{"formula": "CoGe2(110) deposited on Li3N(10-10)", "xc": "r²SCAN+rVV10", "shortest distance across [Å]": 1.90, "interface dipole [eV]": 2.65}
{"formula": "R-3m RbLaSe2(10-11) on I-42d CuInSe2(110)", "xc": "r²SCAN+rVV10", "work of separation [J/m²]": 0.464, "shortest distance across [Å]": 2.47, "interface dipole [eV]": -1.40}
{"formula": "PdSn on an amorphous Al2O3 substrate", "xc": "DFT-r2SCAN", "remark": "a learned potential made the glass; this method failed a lab check: effective work function on HfO₂", "effective work function [eV]": 4.21}
{"formula": "Fm-3m NiSi2(111) on F-43m BP(111)A, fit 3", "xc": "r²SCAN+rVV10", "remark": "this method failed a lab check: work of separation", "work of separation [J/m²]": 2.78}
{"formula": "TiPtSn(110) covered by Ni3Se2(10-11)", "xc": "r²SCAN+rVV10 with HSE06 band edges", "remark": "this method failed a lab check: a barrier's change between two metals on one substrate", "electron barrier [eV]": 0.746, "hole barrier [eV]": 0.459}
{"formula": "PtCoO2(01-12) deposited on IrAs3(110)", "xc": "r²SCAN+rVV10", "remark": "this method failed a lab check: work of separation", "work of separation [J/m²]": 1.53}
{"formula": "HfSiO4(110) deposited on YTaO4(010)", "xc": "r²SCAN+rVV10", "work of separation [J/m²]": 1.28, "shortest distance across [Å]": 2.04, "interface dipole [eV]": 0.332}
{"formula": "P213 RhSi(110) on P63mc CdS(11-20)", "xc": "r²SCAN+rVV10 with HSE06 band edges", "remark": "this method failed a lab check: a barrier's change between two metals on one substrate", "electron barrier [eV]": 0.224, "hole barrier [eV]": 1.97}
{"formula": "HfIr3(110) deposited on Bi2MgO6(110)", "xc": "r²SCAN+rVV10", "remark": "this method failed a lab check: work of separation", "work of separation [J/m²]": 5.00}
{"formula": "CaTiO3(010)/cubic ZnS(100) heterointerface, fit 2", "xc": "r²SCAN+rVV10 with HSE06 band edges", "valence offset (film less substrate) [eV]": -1.33, "conduction offset (film less substrate) [eV]": -0.810}
{"formula": "defect chalcopyrite zinc gallium telluride", "sg": "No. 82", "xc": "DFT-HSE06", "calculated least direct gap [eV]": 1.99, "calculated band gap with spin-orbit coupling [eV]": 1.50, "observed": "band gap = 1.35 eV (defect chalcopyrite, 298 K, structure uncertain), band gap = 1.35 eV (defect chalcopyrite, 298 K, structure assignment uncertain)"}
{"formula": "orthorhombic SrTiSi2O7", "sg": "No. 63", "xc": "DFT-r2SCAN", "calculated band gap [eV]": 4.25}
{"formula": "LiZnP(110)/BiGaO3(001) heterointerface", "xc": "r²SCAN+rVV10 with HSE06 band edges", "valence offset (film less substrate) [eV]": 2.41, "conduction offset (film less substrate) [eV]": 1.32}
{"formula": "interface of GaAs with In0.25Ga0.75P on GaAs(001)", "xc": "HSE06 + SOC", "electron barrier from the first layer into the second [eV]": 0.247, "hole barrier from the first layer into the second [eV]": 0.367, "calculated first layer's gap [eV]": 1.30, "calculated second layer's gap [eV]": 1.92}
{"formula": "Ti2O(0001) deposited on TiGe2(010)", "xc": "r²SCAN+rVV10", "work of separation [J/m²]": 3.79, "shortest distance across [Å]": 2.55, "contact potential [eV]": 0.0809}
{"formula": "6H SiC(10-10)/PbZrO3(011) heterointerface", "xc": "r²SCAN+rVV10 with HSE06 band edges", "valence offset (film less substrate) [eV]": 1.64, "conduction offset (film less substrate) [eV]": 1.02}
{"formula": "2D heterostructure In2Se3-oct/PbI2", "xc": "r²SCAN+rVV10", "binding energy [meV/Å²]": 10.1, "spacing [Å]": 3.59, "interface dipole [eV]": 0.104}
{"formula": "Ba3SnO(100) deposited on tetragonal ZrO2(100)", "xc": "r²SCAN+rVV10", "remark": "this method failed a lab check: work of separation", "work of separation [J/m²]": 1.35}
{"formula": "Ia-3 Y2O3(110) on Pnma YAlO3(001)", "xc": "r²SCAN+rVV10 with HSE06 band edges", "valence offset (film less substrate) [eV]": 0.187, "conduction offset (film less substrate) [eV]": -1.49}
{"formula": "MgO(100)/SiC(100) [F-43m] heterointerface, fit 2", "xc": "r²SCAN+rVV10 with HSE06 band edges", "valence offset (film less substrate) [eV]": -3.48, "conduction offset (film less substrate) [eV]": 0.990, "observed": "the interface of MgO with SiC (4H): valence band offset = 3.65 eV (in size, 8 degree miscut substrate, photoemission), conduction band offset = 0.92 eV (in size, 8 degree miscut substrate, photoemission)"}
{"formula": "ZrB2(10-11) deposited on As2Te3(001)", "xc": "r²SCAN+rVV10", "shortest distance across [Å]": 2.01, "interface dipole [eV]": -0.302}
{"formula": "LiRhO2(0001)/hexagonal BN(0001) heterointerface", "xc": "r²SCAN+rVV10 with HSE06 band edges", "valence offset (film less substrate) [eV]": 3.31, "conduction offset (film less substrate) [eV]": 1.17}
{"formula": "Pd(111) deposited on NdCd(111)", "xc": "r²SCAN+rVV10", "work of separation [J/m²]": 3.73, "shortest distance across [Å]": 2.72, "contact potential [eV]": 2.85}
{"formula": "Cu(110) deposited on ZrCoBi(110)", "xc": "r²SCAN+rVV10", "remark": "this method failed a lab check: work of separation", "work of separation [J/m²]": 2.74}